DFT results

With TM, we obtain for the (100) surface of ThAsS (space group P4/nmm) (6.0 Å film) a workfunction of 3.41 eV.
Calculations on the (100) face of Mg2Ru2Sn (space group P4/mbm) (thickness t = 13.2 Å) with r²SCAN+SOC yield a workfunction of 3.90 eV.
Calculations on a (110) film of GaAlGe (about 11 Å thick (on the ordered crystal's own axes), with Mg for the outermost Al) with HSE06 hybrid DFT (remark: doubtful: this k-mesh is coarse for a metal) yield a workfunction of 3.66 eV.
With r2SCAN meta-GGA, we obtain for the (11-20) face of YNi4ZnSn2 (space group R-3m) (thickness t = 10.5 Å) a workfunction of 4.38 eV.